{"formula": "low-density a-InGaZnO4 (ρ = 5.53 g/cm³)", "case": "Zn atom (bonded to 5 O; to 6 O without the defect; 2.47 Å from the defect) at an O vacancy (charge +2; the missing O was bonded to 1 In, 1 Ga and 2 Zn; nearest metals Ga at 2.4 Å, In at 2.5 Å, Zn at 2.5 Å, Zn at 2.8 Å and Ga at 3.2 Å)", "xc": "r²SCAN", "remark": "such values missed their lab check; a learned potential made the glass", "quadrupole coupling C_Q of ⁶⁷Zn [MHz]": -36.9, "field-gradient asymmetry η": 0.22}